First-principles data

baddeleyite-type HfO₂, Li_Hf defect, total spin moment of 1 μB in the 0 charge state and 0 μB in the -1 charge state / HSE / configuration-coordinate difference ΔQ between the q = 0 and q = -1 equilibrium geometries: 3.61 amu^½ Å / ΔR_max between charge states 0 and -1: 0.27 Å
c-Si, (V_Si + Clᵢ) complex, total spin moment of 0 μB in the +1 charge state and 1 μB in the 0 charge state / DD-r2SCAN (remark: may be a broken-symmetry spin state) / configuration-coordinate difference ΔQ between the q = +1 and q = 0 equilibrium geometries: 3.09 amu^½ Å / ΔR_max between charge states +1 and 0: 0.43 Å
4H-SiC, Mo_Si defect, at a cubic (k) Si lattice site, total spin moment 1 μB in the +1 charge state and 2 μB in the 0 charge state / HSE / configuration-coordinate difference ΔQ between the q = +1 and q = 0 equilibrium geometries: 0.63 amu^½ Å / ΔR_max between charge states +1 and 0: 0.06 Å
beta-Si₃N₄, Zr_Si defect, total spin moment of 0 μB in the 0 charge state and 1 μB in the -1 charge state / HSE / configuration-coordinate difference ΔQ between the q = 0 and q = -1 equilibrium geometries: 1.79 amu^½ Å / ΔR_max between charge states 0 and -1: 0.15 Å
quartz (SiO₂) in P3₂21, V_Si defect, total spin moment of 0 μB in the -2 charge state and 1 μB in the -3 charge state / DD-r2SCAN (remark: an unsure charge correction) / configuration-coordinate difference ΔQ between the q = -2 and q = -3 equilibrium geometries: 9.83 amu^½ Å / ΔR_max between charge states -2 and -3: 1.51 Å
α-GaN, Au_Ga defect, total spin moment of 2 μB in the 0 charge state and 1 μB in the -1 charge state / DD-r2SCAN / configuration-coordinate difference ΔQ between the q = 0 and q = -1 equilibrium geometries: 2.69 amu^½ Å / ΔR_max between charge states 0 and -1: 0.16 Å